{"formula": "Cu2ZnSnS4", "sg": "I-4", "xc": "r2SCANh", "theoretical widest gap near the Fermi level [eV]": 1.150, "theoretical gap between filled and empty levels [eV]": 1.150}